DFT results

Ti5In4 in I4/mmm; MACE-MPA-0 (machine-learned potential); lowest optical phonon at the zone centre (negative if imaginary) -72.01 cm⁻¹
Ti5In2Bi in I4/mmm; PET-OMat-S (machine-learned potential); lowest optical phonon at the zone centre (negative if imaginary) 85.10 cm⁻¹
Co4Pd in R-3m; PBEsol; lowest optical phonon at the zone centre (negative if imaginary) 80.50 cm⁻¹
Mn2ZnGa in Fm-3m; PBEsol; lowest optical phonon at the zone centre (negative if imaginary) 202.7 cm⁻¹